## TiAl3 (space group P63/mmc)
AM05 results
E_f: -0.33 eV atom⁻¹
experiment: TiAl3 (I4/mmm): formation enthalpy = -34 kcal/mol, or -0.369 eV/atom